DFT results

HISS gives oxygen vacancy near the a-ZrO2/a-SiO2 interface (interface 2, depth 2.0 Å into a-ZrO2, 3 zirconium neighbors) (remark: one site in one model; a metastable level in HSE06; the glass itself may hold the carrier; not converged with the cell's size; a lower structure may be missing; the same calculation in HSE06 missed its lab check) a transition level above valence band of amorphous ZrO2 (+2/+1) of 5.63 eV.

TASK gives near-interfacial O_i defect in an a-ZrO2/a-Al2O3 stack (in a-Al2O3, 1.5 Å from interface 1, bonded to 1 Al + 3 Zr for q = +2 and 3 Al + 1 Zr for q = -2) (remark: one site in one model; a metastable level in HSE06; the glass itself may hold the carrier; includes a wider rearrangement of the stack; not converged with the cell's size; the same calculation in HSE06 missed its lab check) a transition level above valence band of amorphous ZrO2 (-1/-2) of 0.09 eV.